DFT results

Within one-shot HSE06 on r2SCAN+rVV10 orbitals and geometries, an unsupported (001) nanosheet comprising 6 cationic layers of t-ZrO$_{2}$ (P42/nmc) (indexed on a 3.6 × 3.6 × 5.2 Å cell, 1×2 cell, bare) (remark: not checked against measurements) is found to have a surface energy (mean of both faces) of 1.27 J m-2, an E$_{rel}$ (reference: bulk monoclinic P21/c) of 437.7 meV per cation and a parent-crystal ΔE vs. bulk monoclinic (P21/c) of 96.6 meV per cation.
Within r2SCAN+rVV10, an isolated slab with 7 metal-atom layers built from bulk antipolar Pbca HfO$_{2}$ in the (100) orientation (indexed on a 10.0 × 5.2 × 5.0 Å cell, bare) (remark: not checked against measurements) is found to have a surface energy (mean of both faces) of 2.46 J m-2, an E$_{rel}$ (reference: bulk monoclinic P21/c) of 599.9 meV per cation, a parent-crystal ΔE vs. bulk monoclinic (P21/c) of 24.0 meV per cation and an absolute electrostatic potential energy difference between the vacuum regions on either side of the slab of 0.21 eV.
Within r2SCAN on r2SCAN+rVV10 geometries, an unsupported (110) nanosheet comprising 6 cationic layers of t-Hf$_{0.5}$Zr$_{0.5}$O$_{2}$ (P42/nmc) (indexed on a 3.6 × 3.6 × 5.2 Å cell, Hf and Zr in alternate planes, at -1.5% biaxial strain, bare) (remark: not checked against measurements; it may have no barrier to the lower form; only metastable) is found to have a surface energy (mean of both faces, relative to the equally strained crystal) of 1.81 J m-2, an energy above the unstrained bulk P21/c phase of 623.9 meV per cation and an absolute electrostatic potential energy difference between the vacuum regions on either side of the slab of 0.01 eV.
the 6-cation-layer rutile (P42/mnm) TiO$_{2}$(101) slab in vacuum (at -2% biaxial strain, bare) was studied in PBEsol on r2SCAN+rVV10 geometries (remark: not checked against measurements), where its surface energy (mean of both faces, relative to the equally strained crystal) equals 1.15 J m-2 and its absolute electrostatic potential energy difference between the vacuum regions on either side of the slab equals 0.00 eV.
Within r2SCAN+rVV10//rev-vdW-DF2, the (111) surface of TiSi [Pnma] (outer planes as cut: Si/Si/Ti/Si at depths of 0.0/0.3/1.0/1.1 Å, axes: 6.5 × 3.6 × 5.0 Å) (remark: not checked against measurements) is found to have a surface energy (at mid-range chemical potentials) of 2.12 J m-2.
Within PBEsol on r2SCAN+rVV10 geometries, an isolated slab of 8 cation layers cleaved from bulk α-Al$_{2}$O$_{3}$ (corundum, R$\bar{3}$c) along the (0001) plane (indexed on a 4.8 × 4.8 × 13.0 Å cell, with 1 × (3 O replaced by 2 N) on each face per 20 Å² cell) (remark: not checked against measurements; it may have no barrier to the lower form; only metastable) is found to have a surface energy (mean of both faces, relative to the crystal and free NH3 and H2O at 0 K) of 7.53 J m-2, an energy relative to the bulk α (corundum, R-3c) phase and free NH3 and H2O at 0 K of 1147.2 meV per cation, a substitution energy relative to the bare film per 3 O replaced with 2 N, with NH$_{3}$ as reactant and H$_{2}$O as product (negative if favourable) of 6.918 eV and an absolute electrostatic potential energy difference between the vacuum regions on either side of the slab of 1.17 eV.
Within optB88-vdW//rev-vdW-DF2, the (201) facet of NiSi (nickel monosilicide) [Pnma] (outer planes as cut: Ni/Si/Si/Ni at depths of 0.0/0.4/0.6/1.0 Å, axes: 5.2 × 3.4 × 5.6 Å) (remark: not checked against measurements) is found to have a surface energy of 2.08 J m-2.
the 6-cation-layer rutile (P42/mnm) SnO$_{2}$(100) slab in vacuum (2×1 cell, with 1 × (O replaced by 2 Cl) on each face per 30 Å² cell) was studied in PBEsol on r2SCAN+rVV10 geometries (remark: not checked against measurements), where its surface energy (mean of both faces, relative to the crystal and free HCl and H2O at 0 K) equals 0.64 J m-2, its energy relative to the bulk rutile (P42/mnm) phase and free HCl and H2O at 0 K equals 201.9 meV per cation, its E$_{sub}$ per substitution of 2 Cl for one O on the pristine slab, using HCl and producing H$_{2}$O (negative when energetically favoured) equals -1.193 eV and its absolute electrostatic potential energy difference between the vacuum regions on either side of the slab equals 0.00 eV.
Within one-shot HSE06 on r2SCAN+rVV10 orbitals and geometries, a free-standing (0001) film of 5 cation layers cut from layered hexagonal (P63/mmc) GaN (indexed on a 3.3 × 3.3 × 4.7 Å cell, bare) (remark: not checked against measurements) is found to have a surface energy (mean of both faces) of 0.32 J m-2, a relative energy (bulk P63mc wurtzite taken as zero) of 570.2 meV per cation and an energy of the crystal that it was cut from relative to the bulk wurtzite (P63mc) phase of 494.8 meV per cation.
Within r2SCAN on r2SCAN+rVV10 geometries, a free-standing (210) film of 16 cation layers cut from rock salt (Fm-3m) MgO (2×1 cell, with 2 H2O taken up on each face per 39 Å² cell) (remark: the same calculation in r2SCAN+rVV10 missed its lab check) is found to have a surface energy (mean of both faces, relative to the crystal and free H2O at 0 K) of 0.24 J m-2 and a ΔE$_{ads}$ per H$_{2}$O vs. the bare slab (exothermic if negative) of -1.983 eV.
Within r2SCAN+rVV10//rev-vdW-DF2, the (113) facet of TiSi$_{2}$ (titanium disilicide) [Fddd] (outer planes as cut: Ti/Ti/Si/Si at depths of 0.0/0.6/0.8/1.4 Å, axes: 4.8 × 8.3 × 8.5 Å) (remark: not checked against measurements) is found to have a surface energy (at mid-range chemical potentials) of 2.92 J m-2.
Within RPBE//rev-vdW-DF2, the (11-21) surface of NbSi2 [P6422] (outer planes as cut: NbSi/Si/NbSi2/NbSi at depths of 0.0/0.1/0.4/0.8 Å) (remark: not checked against measurements) is found to have a surface energy of 1.78 J m-2.